Simulation summary

1. orthorhombic CoAgCuAl in Pmmm: SCAN (remark: doubtful: it includes the strain energy of another functional's geometry) E<sub>f</sub> -0.01 eV atom⁻¹
2. monoclinic Ga<sub>5</sub>Al<sub>3</sub>N<sub>5</sub>As<sub>3</sub> in Pm: PBEsol E<sub>f</sub> -0.06 eV atom⁻¹
3. rhombohedral Mg<sub>3</sub>Hg<sub>2</sub>Se<sub>5</sub> in R3m: PBEsol E<sub>f</sub> -0.80 eV atom⁻¹
4. monoclinic NbSn<sub>2</sub>PtTe<sub>8</sub> in P2/m: rev-vdW-DF2 E<sub>f</sub> -0.20 eV atom⁻¹
5. YCuNiGe2 in I-4m2: MACE-MPA-0 (machine-learned potential) E<sub>f</sub> -0.60 eV atom⁻¹
6. CBrN in P4/nmm: r²SCAN+rVV10 E<sub>f</sub> 0.39 eV atom⁻¹; vs experiment: CBrN (Pmmn): formation enthalpy 33.58 kcal/mol (298 K)
7. NdPt2Zn3 in P6/mmm: PET-OMat-S (machine-learned potential) E<sub>f</sub> -0.72 eV atom⁻¹
8. Pt2SeO in P4/mmm: RPA@r²SCAN E<sub>f</sub> 0.41 eV atom⁻¹
9. tetragonal Ti<sub>3</sub>Ag<sub>2</sub>Al in P4/mmm: TM (remark: doubtful: it includes the strain energy of another functional's geometry) E<sub>f</sub> -0.09 eV atom⁻¹
10. cubic V<sub>3</sub>Pt in Pm-3m: RPA@PBEsol (remark: doubtful: it includes the strain energy of another functional's geometry) E<sub>f</sub> -0.28 eV atom⁻¹
11. monoclinic Mg<sub>2</sub>Ge<sub>2</sub>S<sub>3</sub>Se in C2/m: r2SCAN (remark: doubtful: it includes the strain energy of another functional's geometry) E<sub>f</sub> -0.88 eV atom⁻¹
12. monoclinic CHP<sub>5</sub>O<sub>3</sub> in Cc: SevenNet-0+D3(BJ) (machine-learned potential) (remark: doubtful: it relaxed to a cell whose proportions differ from the given one's by over 8%) E<sub>f</sub> -0.65 eV atom⁻¹